With r²SCAN, we obtain for triclinic Sn8Al15CoO32 in P1, #1 (remark: the magnetic order is undecided) a site magnetic moment (max.) of 2.72 μB, a net magnetization of 0.06 T and an energy by which FM order is favored over the best competing order of 0.0 meV per magnetic atom.